{"formula": "CaGaAsO", "sg": "P63mc", "xc": "PBEsol", "remark": "doubtful: two programs disagree under PBEsol", "electron effective mass m* [mₑ]": 0.13}
{"formula": "MgAl2GeN4", "sg": "No. 121", "xc": "LDA", "remark": "doubtful", "electron effective mass m* [mₑ]": 0.33}
{"formula": "Na2Sb2Se3S", "sg": "Pm", "xc": "PBEsol+D3", "electron effective mass m* [mₑ]": 0.19}
{"formula": "BeZnSiGeAs4", "sg": "I-4", "xc": "WC", "electron effective mass m* [mₑ]": 0.30}